DFT results

S adatom on free-standing monolayer InSe was studied in HSE06 hybrid DFT (remark: such sites, shapes and spins missed their lab check), where its net spin moment (charge +1) equals 1 μB, its distance from the S atom to its nearest neighbour, Se (charge +1) equals 2.15 Å, its Bader charge of the S atom (charge +1) equals -0.56 e, its net spin moment (charge 0) equals 0.0 μB, its distance from the S atom to its nearest neighbour, Se (charge 0) equals 2.19 Å and its Bader charge of the S atom (charge 0) equals -0.65 e. Within rev-vdW-DF2, the band of the Mo-N stretch of N bonded to C and Mo (mixed with the C-N stretch of N bonded to C and Mo; rock of CH3 bonded to C; one mode per cell) at the reacting site after the step O-H* + Mo(NtBu)2(NMe2)2 → O-Mo(NtBu)2(NMe2)* + HNMe2 on α-cristobalite SiO₂(101) slab bearing 4.9 single silanols (≡Si-OH) per square nanometer of surface (1.6 nm² cell) (remark: such values missed their lab check in r2SCAN+rVV10; the product may have lower forms) is found to have a harmonic wavenumber of 1087 cm-1. A Ga-on-Ta substitution in ferroelectric lithium metatantalate (R3c) was studied in r²SCAN with HSE06 band edges (remark: the host's gap is unsure; the carriers probably lie mostly on the host's atoms), where its transition level above valence band (+3/+2) equals 1.11 eV, its transition level below conduction band (+3/+2) equals 4.33 eV, its transition level above valence band (+2/-2) equals 1.35 eV and its transition level below conduction band (+2/-2) equals 4.08 eV. An N atom (in C2H6N; bonded to 2 C, and to Ge of the surface) of the adsorbed product of the step SiH(NMe2)3 → SiH(NMe2)2* + NMe2* on bare Ge(100), with buckled dimers (p(2×2)) (coverage 0.78 per nm²) was studied in r²SCAN ΔSCF on r²SCAN+rVV10 geometries (remark: not checked against measurements; the product may have lower forms), where its core-level N 1s binding-energy shift (relative to N bonded to 2 C and Si in gaseous SiH(NMe2)3) equals -1.28 eV, its initial-state part of the N 1s shift (relative to N bonded to 2 C and Si in gaseous SiH(NMe2)3) equals 0.95 eV and its final-state (screening) part of the N 1s shift (relative to N bonded to 2 C and Si in gaseous SiH(NMe2)3) equals -2.23 eV. Within r2SCAN meta-GGA, a Ga atom (bonded to 4 O; 3.10 Å from the defect) at interstitial H (charge -1; as H on metal; nearest metals Zn at 1.7 Å, Ga at 2.0 Å, Zn at 2.0 Å, Ga at 3.1 Å and Zn at 3.2 Å) in amorphous In-Ga-Zn-O (In:Ga:Zn = 2:1:2) (remark: such values missed their lab check; a learned potential made the glass; usually not the lowest form at this charge) is found to have a quadrupole coupling C_Q of ⁷¹Ga of -7.2 MHz and a field-gradient asymmetry η of 0.87. the reaction Al(CH3)2Cl* → Al(CH3)Cl* + CH3* on Al-terminated θ-CuAl2(001) precovered with 2.2 Me-amd per nm² (1.83 nm² cell, Me-amd: N,N'-dimethylacetamidinate) was studied in rev-vdW-DF2 (remark: this method missed its lab check on clean surfaces' barriers; the layer has a lower arrangement that the search missed; the barrier may be too high, as the path starts above the reactants' lowest state; counts from the reactant's rearranged layer; the top may be too high, as its layer is in a higher form than the reactant's), where its energy of the transition state relative to the gas-phase reactant equals -0.50 eV. An ordered monolayer of the amine C8H19N (R-NH2 → RNH2*, R = octyl) on unmodified copper (110) (5.58 molecules per nm², 1 per cell) was studied in r²SCAN+rVV10 on rev-vdW-DF2 geometries (remark: this kind of calculation missed its lab check; such changes were mostly too negative; a thicker slab binds a little more weakly), where its change in work function on coating equals -2.74 eV. Within one-shot HSE06 on r²SCAN+rVV10 orbitals and geometries, a slab model of the monoclinic Hf₀.₅Zr₀.₅O₂ (110) surface (P21/c, free-standing, 8 cation layers) (Hf and Zr in alternate planes, with 1 HF taken up on each face per 38 Å² cell) (remark: this method missed its lab check; sensitive to the arrangement of H; the k-mesh can miss a band edge) is found to have an ionisation energy (from the bulk band edge, face with the higher vacuum level) of 8.47 eV and an ionisation energy (from the bulk band edge, face with the lower vacuum level) of 8.39 eV.